Simulation summary

Al3Co14Pr2 in R-3m, no. 166; DFT-PBE; lattice parameter a 8.439 Å; cell length c 12.40 Å
LaAgSTe in P21/c, -0.8% biaxial strain in the (010) plane; DFT-PBE; distance from lanthanum to the furthest atom in its first coordination sphere 3.026 Å; out-of-plane strain ε_⊥ for the (010) orientation 0.692 %
PdNi in P-6m2, no. 187; MACE-MPA-0 (machine-learned potential); E_f 0.09 eV/atom
WZr3Si2Ge2 in Pm; rSCAN; density of electronic states g(E) within roughly 0.2 eV on either side of the Fermi level 0.481 states/eV per atom
Y2InGaO6 in P-6m2, +1% uniaxial strain along [1-100]; DFT-PBEsol; CBM effective mass 0.37 m_e
Ga2AlAs2Bi in I-4m2, no. 119; DFT-r2SCAN (remark: doubtful: it includes the strain energy of another functional's geometry); E_f -0.31 eV/atom
NiRuGdSi2 in I-4m2, no. 119, ε_[001] = +2.25%, uniaxial; DFT-PBE; average volume per atom 16.2 Å³/atom
trigonal Ti2C in R-3m, no. 166; DFT-PBEsol; density of electronic states g(E) within roughly 0.2 eV on either side of the Fermi level 0.607 states/eV per atom; mean Fermi velocity ⟨v_F⟩ 2.954 10⁵ m/s
ordered In0.5Al0.5P0.75Sb0.25 in Pm, no. 6; MACE-MPA-0 (machine-learned potential); compression modulus 68 GPa
SnNiNaO4 in Pmc2_1, no. 26; PBE+U; average volume per atom 12.9 Å³/atom
NbScP2 in Pmc2_1, no. 26; MS2; density of electronic states g(E) within roughly 0.4 eV on either side of the Fermi level 0.518 states/eV per atom
NiLiSeTe in R3m, no. 160, under an applied pressure of 12 GPa; PET-OMat-S (machine-learned potential); average volume per atom 16.1 Å³/atom
ordered SnS0.25Se0.25Te0.5 in P2/m, no. 10, (001) biaxial strain, ε = +3%; DFT-PBE; computed energy gap 0.00 eV
Hf2ZrTiSi4 in Pm, +1.6% biaxial strain in the (010) plane; DFT-PBE; density of electronic states g(E) within roughly 0.2 eV on either side of the Fermi level 0.291 states/eV per atom; strain-induced change in total energy 7.004 meV/atom; mean biaxial stress (tension positive) 4.019 GPa
Cr2Sc in P6_3/mmc, no. 194; PET-OMat-S (machine-learned potential); E_f 0.14 eV/atom
TaSiC2 in P3m1, P3m1 order with 12% unlike pairs; DFT-PBEsol; average volume per atom 12.1 Å³/atom